Calculated properties

InGaZnO4 in a low-density amorphous state at 5.24 g/cm³, O atom (bonded to 2 In and 2 Zn; 3.77 Å from the defect) at an O vacancy holding two H (charge +2; as one H on metal and a hydroxyl; the missing O was bonded to 2 In and 2 Zn; nearest metals Zn at 1.9 Å, Zn at 2.0 Å, In at 2.3 Å, In at 2.7 Å and Ga at 3.5 Å) by LAK on r2SCAN geometries (remark: such values missed their lab check; a learned potential made the glass) => C_Q (e²qQ/h) of ¹⁷O 4.03 MHz